DFT results

MgIn9Ga2 (space group P4/mmm), Tl substituting for Ga, 1 in 4; SOGGA; average DOS within approximately ±0.4 eV of the Fermi level: 0.430 states/eV per atom
In4Sn5 (space group No. 139), V_In^0 center, 27-site supercell; PBEsol; average DOS within approximately ±0.4 eV of the Fermi level: 0.474 states/eV per atom
Sc8Hf2Zr (space group No. 2); HISS; average DOS within approximately ±0.4 eV of the Fermi level: 1.023 states/eV per atom
Pt6Cu5As (space group No. 71), V_Pt^0 center (next to 1 As, 7 Cu and 4 Pt), 36-site supercell; LDA; average DOS within approximately ±0.4 eV of the Fermi level: 0.481 states/eV per atom
Nb3S4 (space group No. 176), Ag_Nb center, site fraction 1/12; HSE06; average DOS within approximately ±0.4 eV of the Fermi level: 0.262 states/eV per atom
Sr2Pt4Ga3Sn (space group P-4m2); HISS; average DOS within approximately ±0.4 eV of the Fermi level: 0.363 states/eV per atom
Ta6Nb2CN3 (space group No. 10), Mo_Nb center, site fraction 1/4; HSE06; average DOS within approximately ±0.4 eV of the Fermi level: 0.317 states/eV per atom
Nb3Co (space group No. 223), Ir_Co center, site fraction 1/8; PBEsol; average DOS within approximately ±0.4 eV of the Fermi level: 1.020 states/eV per atom
Cs4PtO4 (space group No. 87), F_O center, site fraction 1/16; PBEsol; average DOS within approximately ±0.4 eV of the Fermi level: 0.709 states/eV per atom
Ca5Ir3O12 (space group No. 189); LDA; average DOS within approximately ±0.4 eV of the Fermi level: 0.558 states/eV per atom
Mg2NiCu (space group No. 225); optB88-vdW; average DOS within approximately ±0.4 eV of the Fermi level: 0.433 states/eV per atom
FeMnPtPd2Ni3 (space group Pm); HISS (remark: doubtful: the cell isn't fully relaxed); average DOS within approximately ±0.4 eV of the Fermi level: 0.283 states/eV per atom; degree of spin polarisation around EF: -19.78 %; largest local spin magnetic moment μ_spin: 4.447 Bohr magnetons
Si6C (space group No. 160), Si_C^0 center (site 1 of 2), 42-site supercell; HSE06; average DOS within approximately ±0.4 eV of the Fermi level: 0.021 states/eV per atom
BaPd4BiP2 (space group P4/mmm), neutral P vacancy, 32-atom cell; r2SCAN; average DOS within approximately ±0.4 eV of the Fermi level: 0.579 states/eV per atom
Fe3O4 (space group I41/amd), Os substituting for Fe (6-fold site), 1 in 12; r2SCAN+rVV10; average DOS within approximately ±0.4 eV of the Fermi level: 0.488 states/eV per atom; degree of spin polarisation around EF: -95.82 %; M_tot per cell: 52 Bohr magnetons; largest local spin magnetic moment μ_spin: 3.941 Bohr magnetons
BaSn4Sb2 (space group No. 166), V_Sn^0 center (4-fold site), 28-site supercell; HSE06 (remark: doubtful); average DOS within approximately ±0.4 eV of the Fermi level: 0.328 states/eV per atom
Zr3PdNiCuAl3 (space group No. 174), Ni_Zr^0 center, 27-site supercell; PBEsol; average DOS within approximately ±0.4 eV of the Fermi level: 0.656 states/eV per atom
Ta3Ge2 (space group P4/mbm), neutral C interstitial, 30-atom cell; r2SCAN; average DOS within approximately ±0.4 eV of the Fermi level: 0.498 states/eV per atom
Zr3IrRhAuZn3 (space group No. 143), Al_Zn center, site fraction 1/9; LDA; average DOS within approximately ±0.4 eV of the Fermi level: 0.597 states/eV per atom
Fe2RhPd (space group No. 123), Rh_Fe^0 center, 32-site supercell; r2SCAN+rVV10; average DOS within approximately ±0.4 eV of the Fermi level: 0.635 states/eV per atom; degree of spin polarisation around EF: 0.67 %; M_tot per cell: 3.2 Bohr magnetons; largest local spin magnetic moment μ_spin: 3.449 Bohr magnetons
RhNiAuIn (space group No. 216); PBEsol; average DOS within approximately ±0.4 eV of the Fermi level: 0.661 states/eV per atom
Ti8Al2C3N3 (space group No. 156), Nb_Ti center (site 4 of 8), 12.5% Nb substitution; PBEsol; average DOS within approximately ±0.4 eV of the Fermi level: 0.368 states/eV per atom
Mg2NiAg (space group No. 123); MS1; average DOS within approximately ±0.4 eV of the Fermi level: 0.414 states/eV per atom
Pt2AuAg3 (space group No. 164), Cd_Ag center, site fraction 1/18; PBEsol; average DOS within approximately ±0.4 eV of the Fermi level: 0.391 states/eV per atom
D024 TiPt3 (space group P63/mmc), Lu substituting for Ti (site 2 of 2), 1 in 8; r2SCAN+SOC; average DOS within approximately ±0.4 eV of the Fermi level: 0.449 states/eV per atom
Sr2CoCuP2 (space group P-6m2); r2SCAN+rVV10; average DOS within approximately ±0.4 eV of the Fermi level: 0.474 states/eV per atom; degree of spin polarisation around EF: -61.08 %; largest local spin magnetic moment μ_spin: 1.521 Bohr magnetons
Ta5Si3 (pentatantalum trisilicide) (space group No. 69), Au_Si center (10-fold site), site fraction 1/12; HSE06; average DOS within approximately ±0.4 eV of the Fermi level: 0.238 states/eV per atom
SnGe3Si10 (space group No. 160), Sb_Ge center (site 2 of 3), site fraction 1/9; SOGGA; average DOS within approximately ±0.4 eV of the Fermi level: 0.166 states/eV per atom
Ti2TaMoAl8 (space group No. 25), Zn_Al center (site 3 of 8), site fraction 1/16; r2SCAN; average DOS within approximately ±0.4 eV of the Fermi level: 0.473 states/eV per atom
YRhPt (space group No. 74), V_Pt^0 center, 36-site supercell; HSE06; average DOS within approximately ±0.4 eV of the Fermi level: 0.588 states/eV per atom
VMo2TaS8 (space group No. 25), v_Mo^0 center (site 2 of 2), 24-site supercell; r2SCAN+D3(BJ) (remark: doubtful: the cell, or its vacuum, may be too small for this result); average DOS within approximately ±0.4 eV of the Fermi level: 0.360 states/eV per atom
AlB2-type tantalum diboride (space group No. 191), Al_Ta center, 5.56% Al substitution; r2SCAN; average DOS within approximately ±0.4 eV of the Fermi level: 0.303 states/eV per atom